We ran r²SCAN on Al2Ga3In2P7 (R3m, No. 160) and found that its cell length a is 3.947 Å, its c-axis length is 67.90 Å, its volumetric mass density is 3.858 g/cm3, its average nearest-neighbor distance is 2.383 Å, its d_min(Ga–first shell) is 2.349 Å and its longest center-to-vertex distance in the Ga coordination polyhedron is 2.403 Å.
When AuBi2Pt (P-3m1, No. 164) is calculated with r²SCAN, the cell length a is 4.497 Å, the c-axis length is 5.605 Å, the volumetric mass density is 13.70 g/cm3 and the average nearest-neighbor distance is 2.838 Å.
When CoGd6Te2 (P-62m, No. 189) is calculated with PBEsol, the cell length a is 8.321 Å, the c-axis length is 3.871 Å, the volumetric mass density is 8.999 g/cm3, the average nearest-neighbor distance is 2.992 Å, the d_min(Co–first shell) is 2.753 Å and the longest center-to-vertex distance in the Co coordination polyhedron is 2.753 Å.
We ran HSE06+D3 on Br2O6Sb4Sr (I4/mmm, No. 139) (-1.5% biaxial strain in the (001) plane) and found that its cell length a is 3.723 Å, its c-axis length is 33.46 Å, its volumetric mass density is 5.945 g/cm3, its average nearest-neighbor distance is 2.307 Å, its d_min(Br–first shell) is 3.068 Å and its longest center-to-vertex distance in the Br coordination polyhedron is 4.293 Å.
We ran r²SCAN on NbZn6Zr (Amm2, No. 38) and found that its cell length a is 7.872 Å, its cell length b is 5.635 Å, its c-axis length is 16.88 Å, its volumetric mass density is 7.670 g/cm3 and its average nearest-neighbor distance is 2.759 Å.
When La2PdPt (Pmc21, No. 26) is calculated with r²SCAN, the cell length a is 4.647 Å, the cell length b is 5.811 Å, the c-axis length is 7.511 Å, the volumetric mass density is 9.485 g/cm3 and the average nearest-neighbor distance is 3.024 Å.
We ran r²SCAN on Al3Ga2O8 (C2/m, No. 12) (-1.5% uniaxial strain along [100]) and found that its cell length a is 9.600 Å, its cell length b is 5.738 Å, its c-axis length is 4.896 Å, its volumetric mass density is 4.594 g/cm3, its average nearest-neighbor distance is 1.856 Å and its d_min(Al–first shell) is 1.871 Å.
We ran r²SCAN on Ca3NP2Y (Immm, No. 71) (-0.75% uniaxial strain along [001]) and found that its cell length a is 4.569 Å, its cell length b is 4.603 Å, its c-axis length is 14.76 Å, its volumetric mass density is 3.051 g/cm3, its average nearest-neighbor distance is 2.524 Å and its d_min(N–first shell) is 2.285 Å.
We ran r²SCAN+rVV10 on ordered Mo0.75W0.25O3 (Cm, No. 8) (+1% biaxial strain in the (001) plane) and found that its cell length a is 7.809 Å, its cell length b is 7.480 Å, its c-axis length is 7.127 Å, its volumetric mass density is 5.574 g/cm3, its average nearest-neighbor distance is 1.770 Å and its d_min(Mo–first shell) is 1.672 Å.
When Nb4Ti (C2/m, No. 12) (-0.8% uniaxial strain along [100]) is calculated with r²SCAN, the cell length a is 13.73 Å, the cell length b is 4.634 Å, the c-axis length is 2.825 Å, the volumetric mass density is 7.838 g/cm3, the average nearest-neighbor distance is 2.807 Å and the d_min(Ti–first shell) is 2.825 Å.
We ran r²SCAN on PdAuSb2 (P-3m1) (at 2 GPa) and found that its cell length a is 4.258 Å, its c-axis length is 5.550 Å, its volumetric mass density is 10.42 g/cm3, its average nearest-neighbor distance is 2.760 Å, its d_min(Sb–first shell) is 2.755 Å and its longest center-to-vertex distance in the Sb coordination polyhedron is 2.897 Å.
We ran r²SCAN on AsGa6P2Sb3 (P3m1, No. 156) (+2% biaxial strain in the (0001) plane) and found that its cell length a is 4.210 Å, its c-axis length is 20.07 Å, its volumetric mass density is 4.962 g/cm3, its average nearest-neighbor distance is 2.488 Å, its d_min(Ga–first shell) is 2.354 Å and its longest center-to-vertex distance in the Ga coordination polyhedron is 2.662 Å.